First-principles data

A neutral missing Ga atom (VGa) (next to 5 Ga, 2 La and 5 Zn) in Ga7Zn5La in C2 (26-atom host supercell) was studied in HSE06, where its DOS within ~0.4 eV of EF equals 0.287 states/eV per atom.
Within mBEEF, Fe substituting for Ge in α-quartz GeO2 in P3121 (1 in 9) (remark: doubtful: it includes the strain energy of another functional's geometry) is found to have a substitution energy E_sub of 2.5 eV.
Within HSE06, the Mo3WNbTa(0 0 1) surface in P21/m (8.5 Å thick film) is found to have a work function Φ of 4.1 eV.
Within HSE06, the RhSbO4(1 1 0) surface in I41md (11.6 Å thick film) is found to have a calculated bandgap energy of 2.2 eV.